{"compound": "Li3InSb2", "space_group": "I-42d", "system": "(112) surface", "method": "r2SCAN+rVV10", "remark": "may be polar", "γ_surf [J m-2]": 0.52}
{"compound": "Ni3CuZn4", "space_group": "Pmm2", "system": "(021) surface, no spin", "method": "r2SCAN", "γ_surf [J m-2]": 1.68}
{"compound": "hexagonal Re₃MoC₂", "space_group": "P6̄m2", "method": "r2SCAN", "magnetic moment per atom [Bohr magnetons per atom]": 0.00}
{"compound": "tetragonal Co₂FeTi", "space_group": "P4/mmm", "method": "r2SCAN", "bulk modulus B0 [GPa]": 176}
{"compound": "monoclinic K₂S₂O₇ (potassium pyrosulfate)", "space_group": "C2/c", "method": "r2SCAN", "magnetic moment per atom [Bohr magnetons per atom]": 0.00}
{"compound": "Li7Zn2P", "space_group": "R3m", "method": "PBEsol", "magnetic moment per atom [Bohr magnetons per atom]": 0.00}
{"compound": "MoO2", "space_group": "P21", "method": "r2SCAN", "bulk modulus B0 [GPa]": 227}
{"compound": "cubic PdMgS", "space_group": "F4̄3m", "method": "r2SCAN", "enthalpy of formation [eV/atom]": -0.66}
{"compound": "orthorhombic dimolybdenum carbide", "system": "U as a dilute alloying solute", "method": "r2SCAN", "ΔH_sol(U on Mo site) [eV]": 1.23, "solution energy of U on the Mo site at saturation [eV]": 2.03, "relaxation volume of U on the Mo site [Å^3]": 9.1}
{"compound": "monoclinic Sn₂Ru₈Fe₂Ti₅Si₃ (101̄) surface", "space_group": "C2/m", "system": "no spin", "method": "r2SCAN+rVV10", "γ_surf [J m-2]": 3.08}
{"compound": "tetragonal CuTaZrGeSi₂Se", "space_group": "P4/nmm", "method": "r2SCAN", "volume [Å^3/atom]": 16.3}
{"compound": "orthorhombic HfAgCsTeSe₂", "space_group": "Cmcm", "method": "HSE06", "computed bandgap energy [eV]": 0.55}
{"compound": "double perovskite barium indium tantalate", "method": "r2SCAN", "volume [Å^3/atom]": 14.3}
{"compound": "trigonal Al₄HfC₄", "space_group": "P3̄m1", "method": "r2SCAN", "volume [Å^3/atom]": 11.7}
{"compound": "tetragonal ThNiN₂", "space_group": "I4/mcm", "method": "r2SCAN", "shear modulus G [GPa]": 89, "Young's modulus (Y) [GPa]": 231}
{"compound": "wurtzite GaAs", "space_group": "P63mc", "system": "(11-20) surface", "method": "r2SCAN", "γ_surf [J m-2]": 0.63, "experimental value": "GaAs (F-43m): surface energy = 0.73 J/m² (single crystal, (110) face, indentation bend fracture)"}
{"compound": "orthorhombic RhAlCaO₄ (100) surface", "space_group": "Pnma", "method": "r2SCAN", "γ_surf [J m-2]": 1.58}
{"compound": "monoclinic Nb₇TiMgGe₄C₆", "space_group": "Pm", "method": "r2SCAN", "shear modulus G [GPa]": 65, "Young's modulus (Y) [GPa]": 168}
{"compound": "monoclinic Rh₂YK₃Te₆", "space_group": "C2/m", "method": "HSE06", "computed bandgap energy [eV]": 1.08}
{"compound": "triclinic Fe₄Sb₅Te₃", "space_group": "P1", "method": "r2SCAN", "enthalpy of formation [eV/atom]": 0.01}
{"compound": "cubic Cd₃AgO₄", "space_group": "Pm3̄m", "method": "r2SCAN", "magnetic moment per atom [Bohr magnetons per atom]": 0.00}
{"compound": "tetragonal AgZr₂H₃ (105) surface", "space_group": "P4/nmm", "method": "r2SCAN", "γ_surf [J m-2]": 1.50}
{"compound": "triclinic Th₇GdLaPb₇Cl₄₈", "space_group": "P1", "method": "r2SCAN+rVV10", "bulk modulus B0 [GPa]": 20}
{"compound": "monoclinic SnTiO₄", "space_group": "P2/c", "method": "G0W0 from r2SCAN, before the exciton", "computed fundamental gap from G0W0 without electron–hole interaction [eV]": 4.64}